First-principles data

HSE06 on r2SCAN geometries run on amorphous In-Ga-O with In:Ga = 2:1, O atom (bonded to 3 In and 1 Ga; 2.55 Å from the defect) at an O vacancy (charge 0; the missing O was bonded to 3 In and 1 Ga; nearest metals In at 2.0 Å, In at 2.1 Å, In at 2.1 Å, Ga at 2.3 Å and Ga at 4.0 Å) (remark: such values missed their lab check; a learned potential made the glass; it may ionize in a larger cell) finished: oxygen-17 quadrupolar coupling C_Q = 3.00 MHz
r2SCAN with semicore states run on amorphous In-Ga-O with In:Ga = 1:2, O atom (bonded to 2 In and 1 Ga at 1.95 to 2.15 Å), pristine structure from quench run 4 (remark: such values missed their lab check; a learned potential made the glass) finished: oxygen-17 quadrupolar coupling C_Q = 5.46 MHz